First-principles data

* In-Ga-Zn oxide (amorphous, 10:1:1 metal atomic ratio), O atom (bonded to 3 In; 3.61 Å from the defect) at an O vacancy (charge 0; the missing O was bonded to 3 In; nearest metals In at 2.1 Å, In at 2.2 Å, In at 2.8 Å, In at 3.6 Å and In at 3.6 Å): r2SCAN (remark: not checked against measurements; a learned potential made the glass; it may ionize in a larger cell; includes a lasting rearrangement of the glass; with the core hole its sign may differ) initial-state O 1s binding-energy shift (relative to its element's mean in the defect-free film) -0.31 eV, initial-state O 1s binding-energy shift (relative to the same atom without the defect) -0.34 eV
* hydrogenated amorphous silicon carbide (SiC:H) with 42% H (modelled as Si40C44H60), reaction Si-CH3 + HBr → Si-Br + CH4 of one molecule with one Si-CH3 bond, at one 1.87 Å bond picked for a low transition state, with the attacked Si bonded to 1 H and 3 C, and the leaving C to 3 H and 1 Si at angles of 107°, 112° and 114° to the bond: r²SCAN+rVV10 (remark: barely checked against measurements; the glass is a bond-switching model; probably about 0.2 eV too low, to judge by coupled cluster on molecules; a higher saddle may lie on the way) transition-state energy (relative to the free gas and the empty glass) 0.75 eV, activation barrier (from the molecule's lowest state beside the bond) 0.69 eV
* In-Ga-Zn oxide (amorphous, 2:3:1 metal atomic ratio), O atom (bonded to 1 In and 2 Ga; 2.84 Å from the defect) (the higher in coupling of 2 such) at an O vacancy holding two H (charge 0; as two H on metals; the missing O was bonded to 1 In and 2 Ga; nearest metals Ga at 1.8 Å, In at 2.2 Å, Ga at 2.4 Å, Ga at 3.4 Å and Ga at 3.8 Å): HSE06 on r²SCAN geometries (remark: such values missed their lab check; a learned potential made the glass) quadrupole coupling C_Q of ¹⁷O 5.58 MHz
* In-Ga-Zn oxide (amorphous, 3:1:1 metal atomic ratio), O atom (bonded to 2 In and 1 Ga; 2.79 Å from the defect) at interstitial H (charge -1; as H on metal; nearest metals In at 1.9 Å, In at 2.2 Å, Ga at 2.8 Å, Zn at 2.9 Å and In at 2.9 Å): HSE06 on r²SCAN geometries (remark: such values missed their lab check; a learned potential made the glass; usually not the lowest form at this charge) quadrupole coupling C_Q of ¹⁷O 6.03 MHz
* a shorted capacitor of wurtzite Al0.67Sc0.33N (0001) between Ti-ended TiN(111) electrodes, 8 cation planes thick, ordered alloy with zigzag chains of the rarer cation, rock-salt TiN strained to fit the film, abrupt single-domain model, polarized from bottom to top, with one added N atom in the layer of cation plane 3 from the bottom, one per 55 Å², neutral cell: RPBE on r²SCAN+rVV10 geometries (remark: not checked against measurements; the electrode is strained by up to 5.6%) formation energy of the added N (relative to N2 at 0 K, uncorrected) 2.83 eV
* sapphire (Al₂O₃), lithium substitutional on aluminum, charge -1, spin 1/2, about C1 symmetry, nucleus: Al with 6 O at 1.83 to 1.97 Å, 1.87 Å from the atom with the most spin: HSE06 (remark: the isotropic part lacks core polarization) principal ²⁷Al hyperfine value (smallest in size) -21.9 MHz, principal ²⁷Al hyperfine value (middle in size) -25.0 MHz, principal ²⁷Al hyperfine value (largest in size) -25.8 MHz
* α-cristobalite SiO₂(101) with a single-silanol surface concentration of 4.9 × 10¹⁴ cm⁻², reaction O-GaMe2* + Me2NNH2 → O-GaMe(NHNMe2)* + CH4 (co-reactant's ligand exchange; following O-H* + GaMe3 → O-GaMe2* + CH4; the grafted Ga is bonded to one O and one OH of the surface), 1.63 nm² supercell: HSE06-D3(BJ)//r²SCAN+rVV10 computed gap of the thin slab with its surface states (before the step) 6.05 eV, highest occupied level of the slab (before the step, relative to vacuum) -7.37 eV, lowest unoccupied level of the slab (before the step, relative to vacuum) -1.32 eV, computed gap of the thin slab with its surface states (at the transition state) 6.18 eV, computed gap of the thin slab with its surface states (after the step, with any gaseous product gone) 5.62 eV, highest occupied level of the slab (after the step, with any gaseous product gone, relative to vacuum) -6.61 eV
* amorphous InGaO_x (In/Ga = 3/1), O atom (bonded to 3 In and 1 Ga; 2.78 Å from the defect) at interstitial H (charge +1; as a hydroxyl; nearest metals Ga at 2.4 Å, In at 2.6 Å, In at 2.7 Å, In at 2.9 Å and In at 3.1 Å): HSE06 on r²SCAN geometries (remark: such values missed their lab check; a learned potential made the glass) quadrupole coupling C_Q of ¹⁷O -2.95 MHz